Computed values

formula & symmetry & case & method & result \\
\hline
tetragonal PdTi2Si2 & P4/mbm & - & DFT (PBEsol) & density of states within about 0.4 eV of the Fermi level 0.580 states/eV per atom; shear modulus (Hill average) 103.6 GPa; Young's modulus (Hill average) 258.3 GPa; elastic constant C11 306.1 GPa; elastic constant C12 111.4 GPa; elastic constant C13 118.3 GPa \\
orthorhombic NbTiHf2Si8 & C222 & - & DFT (PBEsol) & density of states within about 0.4 eV of the Fermi level 0.265 states/eV per atom \\
tetragonal ZnFeY2C & P4/mmm & Ni substituting for Fe, 1 out of 6 & hybrid DFT (HSE06) & density of states within about 0.4 eV of the Fermi level 0.329 states/eV per atom \\
cubic AlTa6Ge & Pm-3 & - & r2SCAN+rVV10 & density of states within about 0.4 eV of the Fermi level 1.004 states/eV per atom \\
Co21Ga2B6 & Fm-3m & C substituting for B, 1 in 6 & r2SCAN+rVV10 & density of states within about 0.4 eV of the Fermi level 0.898 states/eV per atom; spin polarisation near the Fermi level -57.43 %; net spin moment of the cell 26.18 μB; largest spin moment on one atom 2.027 μB \\
hexagonal Ru3TbB2 & P6/mmm & O substituting for B, 16.7% O substitution & DFT (r2SCAN) & density of states within about 0.4 eV of the Fermi level 0.705 states/eV per atom; spin polarisation near the Fermi level -11.90 %; net spin moment of the cell 17.53 μB; largest spin moment on one atom 5.880 μB \\
trigonal TaHf3Se8 & P-3m1 & neutral missing Se atom (site 3 of 4), supercell of 36 atoms & HSE06+D3(BJ) & density of states within about 0.4 eV of the Fermi level 0.337 states/eV per atom \\
tetragonal InPdTi2 & P4/mmm & Ag substituting for Pd, 1 out of 8 & SCAN+rVV10 & density of states within about 0.4 eV of the Fermi level 1.100 states/eV per atom \\